Calculated properties

Within r2SCAN meta-GGA, the Ti-Cr-Al compound TiCr3Al2 in P4/mmm, tetragonal (remark: doubtful) is found to have a transverse speed of sound in a polycrystal of 4.389 km/s and an elastic Debye temperature of 592.7 K.
Within r2SCAN meta-GGA, Mg3CdO4 in Cmmm (at 5 GPa) is found to have a volume of 10 Å³/atom.
Na2MgZrTe4 (sodium magnesium zirconium telluride) in P2/m, monoclinic was studied in PET-OMAD-S (machine-learned potential), where its volume equals 28 Å³/atom.
Within r2SCAN meta-GGA, K2InTlI6 (potassium indium thallium iodide) in R3, rhombohedral is found to have a formation energy of -1.2 eV/atom.